Li5Pt4 (P-3m1, No. 164); DFT-PBEsol; magnetization M 0.00 Bohr magnetons per atom
C15 YbRh2; DFT-r2SCAN; magnetization M 0.00 Bohr magnetons per atom
Sc2Cr4InGa (R-3m); r2SCAN+rVV10; magnetization M 0.00 Bohr magnetons per atom
Li3IrB2C2 (R-3m, No. 166); DFT-r2SCAN; magnetization M 0.00 Bohr magnetons per atom
Ba2MgCl6 (C2/m, No. 12); r2SCAN+rVV10; magnetization M 0.00 Bohr magnetons per atom
TlBiF4 (Immm, No. 71); r2SCAN+rVV10; magnetization M 0.00 Bohr magnetons per atom
Cd3S2Br2 (R-3m); HSE06+D3; magnetization M 0.00 Bohr magnetons per atom
Rb2TeSe2 (Cmc21, No. 36); r2SCAN+rVV10; magnetization M 0.00 Bohr magnetons per atom
KZr3C2O2 (R-3m, No. 166); DFT-r2SCAN; magnetization M 0.00 Bohr magnetons per atom
ThBi2 (P4/nmm, No. 129); r2SCAN+rVV10; magnetization M 0.00 Bohr magnetons per atom
Pd3PbSnS2 (R-3m, No. 166); DFT-r2SCAN; magnetization M 0.00 Bohr magnetons per atom
La3Zn (Pm-3m, No. 221); DFT-r2SCAN; magnetization M 0.00 Bohr magnetons per atom
CsTaS3 (P63mc, No. 186); DFT-r2SCAN; magnetization M 0.00 Bohr magnetons per atom
Os2CuBe7Si2 (R3m); DFT-r2SCAN; magnetization M 0.00 Bohr magnetons per atom
AlGe3Si6 (I-4m2, No. 119); DFT-r2SCAN; magnetization M 0.00 Bohr magnetons per atom
CaSeO4 (calcium selenate) (I41/a, No. 88); DFT-r2SCAN; magnetization M 0.00 Bohr magnetons per atom
LuCuSn (P63mc); DFT-PBEsol; magnetization M 0.00 Bohr magnetons per atom
Sr2Re2O3N3 (R-3m); DFT-r2SCAN; magnetization M 0.00 Bohr magnetons per atom
SrGeF4 (P4/nmm, No. 129); r2SCAN+rVV10; magnetization M 0.00 Bohr magnetons per atom
Rh3Te4 (C2/m, No. 12); DFT-r2SCAN; magnetization M 0.00 Bohr magnetons per atom
YPd2As2 (I4/mmm); DFT-r2SCAN; magnetization M 0.00 Bohr magnetons per atom
LiAlI4 (lithium aluminum iodide) (Pmn21, No. 31); r2SCAN+rVV10; magnetization M 0.00 Bohr magnetons per atom
Li3Pd3InGa2Ge3 (Pbam, No. 55); DFT-r2SCAN; magnetization M 0.00 Bohr magnetons per atom
Nb3As2Se5 (I4mm, No. 107); DFT-r2SCAN; magnetization M 0.00 Bohr magnetons per atom
Mn3SeS2 (Immm, No. 71); r2SCAN+rVV10; magnetization M 0.00 Bohr magnetons per atom
Yb4Sb2S (I-42d, No. 122); DFT-r2SCAN; magnetization M 0.00 Bohr magnetons per atom
NaCuTe2 (P4/nmm, No. 129); r2SCAN+rVV10; magnetization M 0.00 Bohr magnetons per atom
Lu2Ag2CdSe5 (C2/m, No. 12); r2SCAN+rVV10; magnetization M 0.00 Bohr magnetons per atom
LiPd4InSi (P4/mmm, No. 123); DFT-r2SCAN; magnetization M 0.00 Bohr magnetons per atom
Na6SnSb (P3m1, No. 156); DFT-r2SCAN (remark: the magnetic order is undecided); magnetization M 0.02 Bohr magnetons per atom
TeSe5 (C2, No. 5); optB86b-vdW; magnetization M 0.00 Bohr magnetons per atom
Ca3Ga2N4 (Pnnm, No. 58); DFT-r2SCAN; magnetization M 0.00 Bohr magnetons per atom